Q: What does a dielectric-dependent hybrid with spin–orbit coupling give for the β-Ga2O3/β-(Al0.75Ga0.25)2O3 heterojunction on β-Al0.25Ga1.75O3(010)?
A: The electron barrier from the first layer into the second is 1.46 eV, the theoretical first layer's gap is 5.11 eV and the theoretical second layer's gap is 6.71 eV.

Q: What does HSE06 with spin–orbit coupling give for In0.75Ga0.25As/Al0.625Ga0.375As0.75Sb0.25 on In0.25Al0.75As(001)?
A: The electron barrier from the first layer into the second is 1.02 eV, the hole barrier from the first layer into the second is 0.143 eV, the theoretical first layer's gap is 0.468 eV and the theoretical second layer's gap is 1.63 eV.

Task: estimate the HSE06 with spin–orbit coupling result for the Al0.125Ga0.875As0.625Sb0.375/InGaAs (In content 56.25%) heterojunction on InP(001).
Answer: electron barrier from the first layer into the second -0.490 eV, hole barrier from the first layer into the second 0.282 eV, theoretical first layer's gap 0.809 eV and theoretical second layer's gap 0.601 eV

Q: What does HSE06 with spin–orbit coupling give for the GaAsP (P content 31.25%)/Ge heterojunction on Ge(110) (remark: this method failed a lab check: barrier for electrons)?
A: The electron barrier from the first layer into the second is -0.121 eV.

Q: What does a dielectric-dependent hybrid with spin–orbit coupling give for the β-Al0.25In0.5Ga1.25O3/β-Al1.25In0.5Ga0.25O3 heterojunction on β-Al0.75In0.5Ga0.75O3(−201)?
A: The electron barrier from the first layer into the second is 0.625 eV, the theoretical first layer's gap is 4.63 eV and the theoretical second layer's gap is 5.56 eV.

Q: What does HSE06 with spin–orbit coupling give for GaP0.375Sb0.625/AlP on GaAs(001)?
A: The electron barrier from the first layer into the second is -0.607 eV and the theoretical second layer's gap is 1.89 eV.

Q: What does HSE06 with spin–orbit coupling give for the In0.5Al0.0625Ga0.4375As/Al0.5625Ga0.4375As0.4375Sb0.5625 heterojunction on InP(001)?
A: The electron barrier from the first layer into the second is 0.972 eV, the hole barrier from the first layer into the second is -0.265 eV, the theoretical first layer's gap is 0.742 eV and the theoretical second layer's gap is 1.45 eV.

Q: What does HSE06 with spin–orbit coupling give for In0.3125Ga0.6875As0.25Sb0.75/In0.3125Al0.6875As0.125Sb0.875 on GaSb(001)?
A: The electron barrier from the first layer into the second is 0.850 eV, the hole barrier from the first layer into the second is 0.169 eV, the theoretical first layer's gap is 0.313 eV and the theoretical second layer's gap is 1.33 eV.

Task: estimate the a dielectric-dependent hybrid with spin–orbit coupling result for the β-(In0.125Ga0.875)2O3/β-Al1.25In0.5Ga0.25O3 heterojunction on β-Al0.25In0.5Ga1.25O3(−201).
Answer: electron barrier from the first layer into the second 0.714 eV, theoretical first layer's gap 4.60 eV and theoretical second layer's gap 5.48 eV

Q: What does HSE06 with spin–orbit coupling give for the InP/InGaP (In content 75%) heterojunction on InP(001)?
A: The electron barrier from the first layer into the second is 0.0430 eV, the hole barrier from the first layer into the second is -0.0897 eV, the theoretical first layer's gap is 1.38 eV and the theoretical second layer's gap is 1.34 eV.

Task: estimate the HSE06 with spin–orbit coupling result for the In0.3125Ga0.6875As0.375Sb0.625/AlGaSb (Al content 75%) heterojunction on InAs(001).
Answer: electron barrier from the first layer into the second 0.824 eV, hole barrier from the first layer into the second 0.181 eV, theoretical first layer's gap 0.308 eV and theoretical second layer's gap 1.31 eV

Task: estimate the HSE06 with spin–orbit coupling result for the InAsSb (Sb content 6.25%)/AlGaSb (Al content 25%) heterojunction on GaSb(001).
Answer: electron barrier from the first layer into the second 1.08 eV, hole barrier from the first layer into the second -0.411 eV, theoretical first layer's gap 0.208 eV and theoretical second layer's gap 0.880 eV